Calculations on Al$_8$Co$_2$Fe (Immm, orthorhombic) with derived from the RPA on formation and cohesion (on r2SCAN's orbitals) yield a −ΔH$_f$ per unit mass (RPA) of 0.808 kJ/g.
Calculations on NiTi$_2$B$_3$ (R-3m, rhombohedral) with derived from the RPA on formation and cohesion (on r2SCAN's orbitals) yield a −ΔH$_f$ per unit mass (RPA) of 2.301 kJ/g.
Calculations on Al$_3$Ir$_2$La (Cmcm, orthorhombic) with derived from the RPA on formation and cohesion (on r2SCAN's orbitals) yield a −ΔH$_f$ per unit mass (RPA) of 0.814 kJ/g.